{"formula": "Cs6BaBr8", "sg": "R-3", "xc": "r²SCAN+rVV10", "formation energy per atom [eV atom⁻¹]": -2.11}
{"formula": "CoAlOsO6", "sg": "P-31c", "xc": "r²SCAN+U", "formation energy per atom [eV atom⁻¹]": -1.74}
{"formula": "CuCr2PaO8", "sg": "I-4m2", "xc": "r²SCAN+U", "formation energy per atom [eV atom⁻¹]": -2.18}
{"formula": "Rb3Ba2UTe6", "sg": "C2/m", "xc": "r²SCAN+rVV10", "formation energy per atom [eV atom⁻¹]": -1.48}
{"formula": "Cs2La2PaSe6", "sg": "C2/m", "xc": "r²SCAN+rVV10", "formation energy per atom [eV atom⁻¹]": -1.96}
{"formula": "La8In3", "sg": "C2/m", "xc": "r²SCAN", "formation energy per atom [eV atom⁻¹]": -0.39}
{"formula": "Rb3SrMg2Cl9", "sg": "P-3m1", "xc": "r²SCAN+rVV10", "formation energy per atom [eV atom⁻¹]": -2.40}
{"formula": "LiHoSn", "sg": "P63mc", "xc": "r²SCAN", "formation energy per atom [eV atom⁻¹]": -0.74}
{"formula": "TaIrAu", "sg": "Imm2", "xc": "r²SCAN", "formation energy per atom [eV atom⁻¹]": -0.37}
{"formula": "C11H11ClN2O4", "sg": "P21", "xc": "r²SCAN+rVV10", "formation energy per atom [eV atom⁻¹]": -0.33}
{"formula": "MnNiPtGa", "sg": "F-43m", "xc": "r²SCAN", "formation energy per atom [eV atom⁻¹]": -0.51}
{"formula": "cesium zirconium phosphate (CsZr2(PO4)3)", "sg": "R-3c", "xc": "r²SCAN", "formation energy per atom [eV atom⁻¹]": -2.97}
{"formula": "MoRh4Pt2", "sg": "P1", "xc": "r²SCAN", "formation energy per atom [eV atom⁻¹]": -0.19}
{"formula": "FeOs2O8", "sg": "P-3", "xc": "r²SCAN+rVV10", "formation energy per atom [eV atom⁻¹]": -1.06}
{"formula": "AcBrCl2", "sg": "Pm", "xc": "r²SCAN+rVV10", "formation energy per atom [eV atom⁻¹]": -2.77}
{"formula": "SrLa4Te5", "sg": "C2/m", "xc": "r²SCAN+rVV10", "formation energy per atom [eV atom⁻¹]": -1.86}
{"formula": "RbNaNpCl6", "sg": "P-31c", "xc": "r²SCAN+U", "formation energy per atom [eV atom⁻¹]": -2.17}
{"formula": "NaSrPS4", "sg": "P21/m", "xc": "r²SCAN+rVV10", "formation energy per atom [eV atom⁻¹]": -1.28}
{"formula": "Y3IrPt2In2Sn", "sg": "Amm2", "xc": "r²SCAN", "formation energy per atom [eV atom⁻¹]": -1.05}
{"formula": "RbAgHgBr5", "sg": "C2/c", "xc": "r²SCAN+rVV10", "formation energy per atom [eV atom⁻¹]": -0.79}
{"formula": "Y3ScS6", "sg": "R-3", "xc": "r²SCAN", "formation energy per atom [eV atom⁻¹]": -2.34}
{"formula": "BaCaSn3", "sg": "Cmcm", "xc": "r²SCAN", "formation energy per atom [eV atom⁻¹]": -0.66}
{"formula": "Sc4CoNi", "sg": "C2/c", "xc": "r²SCAN", "formation energy per atom [eV atom⁻¹]": -0.20}
{"formula": "Ca3La2Au4", "sg": "P21/c", "xc": "r²SCAN", "formation energy per atom [eV atom⁻¹]": -0.80}
{"formula": "CaMnHf2N4", "sg": "Cmcm", "xc": "r²SCAN", "formation energy per atom [eV atom⁻¹]": -1.50}
{"formula": "YMgRh2", "sg": "P4/mmm", "xc": "r²SCAN", "formation energy per atom [eV atom⁻¹]": -0.70}
{"formula": "RbBi", "sg": "P21/c", "xc": "r²SCAN+rVV10", "formation energy per atom [eV atom⁻¹]": -0.48}
{"formula": "SrAu2Zn", "sg": "Pnma", "xc": "r²SCAN", "formation energy per atom [eV atom⁻¹]": -0.62}
{"formula": "C16H24N2NiO14S2", "sg": "P-1", "xc": "r²SCAN+rVV10", "formation energy per atom [eV atom⁻¹]": -0.51}
{"formula": "Ba2Ga2Al3", "sg": "C2/m", "xc": "r²SCAN", "formation energy per atom [eV atom⁻¹]": -0.35}
{"formula": "barium triselenide (BaSe3)", "sg": "Pc", "xc": "r²SCAN+rVV10", "formation energy per atom [eV atom⁻¹]": -1.21}
{"formula": "CsWOBr4", "sg": "C2", "xc": "r²SCAN+U+rVV10", "formation energy per atom [eV atom⁻¹]": -1.34}